AsBaF (space group Cmcm, no. 63), biaxially strained by +2% in the (001) plane, cell otherwise fixed
functional: HSEsol+SOC
remark: doubtful
density of states within about 0.2 eV of the Fermi level: 0.160 states/eV per atom

Al2LaPt2Sc (space group P-3m1, no. 164), at p = 8 GPa
functional: WC
density of states within about 0.2 eV of the Fermi level: 0.638 states/eV per atom

La2NiP2 (space group I4/mmm)
functional: HSE12
density of states within about 0.2 eV of the Fermi level: 0.112 states/eV per atom

F6LiRbZn (space group P312, no. 149), uniaxial strain ε = -0.75% along [0001]
functional: BEEF-vdW
remark: doubtful: the average over energy may be far from the value at the Fermi level itself, and can even change the other way
density of states within about 0.2 eV of the Fermi level: 1.727 states/eV per atom

CoCrSiTi (space group F-43m, no. 216)
functional: PBEsol+SOC
density of states within about 0.2 eV of the Fermi level: 1.076 states/eV per atom
largest spin moment on one atom: 0.772 μB
largest orbital moment on one atom, in size: 0.026 μB

FePt3B2 (space group Fmm2), on the lattice of FeNi3B2
functional: r2SCAN-L
density of states within about 0.2 eV of the Fermi level: 0.526 states/eV per atom
spin polarisation near the Fermi level: -14.52 %
largest spin moment on one atom: 1.347 μB

AgBiMg (space group P63mc, no. 186)
functional: LDA (VWN)
density of states within about 0.2 eV of the Fermi level: 0.243 states/eV per atom

antiperovskite Lu3AlC (space group Pm-3m)
functional: AM05
density of states within about 0.2 eV of the Fermi level: 0.211 states/eV per atom

CsCl-type RuV
functional: GW (G0W0 from PBE)
density of states within about 0.2 eV of the Fermi level: 1.646 states/eV per atom
mean Fermi velocity: 2.683 10⁵ m/s

MoSi2-type PdTi2, biaxially strained by +1.5% in the (110) plane, cell otherwise fixed
functional: WC
density of states within about 0.2 eV of the Fermi level: 0.677 states/eV per atom
mean Fermi velocity: 3.889 10⁵ m/s

NiPd4 (space group I4/mmm, no. 139), uniaxial strain ε = +2% along [110]
functional: PBEsol
density of states within about 0.2 eV of the Fermi level: 1.645 states/eV per atom
spin polarisation near the Fermi level: -39.56 %
largest spin moment on one atom: 0.910 μB
energy relative to the unstrained cell: 2.264 meV/atom
uniaxial stress, positive in tension: 2.522 GPa

VZn2Al (space group P4/mmm), on the lattice of NbZn2Al
functional: OFR2
density of states within about 0.2 eV of the Fermi level: 0.345 states/eV per atom
mean Fermi velocity: 4.332 10⁵ m/s

PdSeTe (space group P3m1, no. 156)
functional: SCAN
density of states within about 0.2 eV of the Fermi level: 0.411 states/eV per atom
mean Fermi velocity: 6.261 10⁵ m/s

CIn2LaRu2 (space group P4/mmm, no. 123)
functional: HSE06
density of states within about 0.2 eV of the Fermi level: 0.449 states/eV per atom

BaCdAg2Zn (space group F222)
functional: HISS
density of states within about 0.2 eV of the Fermi level: 0.428 states/eV per atom

NbRh5 (space group Cmmm, no. 65), (001) biaxial strain, ε = +1.2%
functional: LDA (VWN)
density of states within about 0.2 eV of the Fermi level: 0.867 states/eV per atom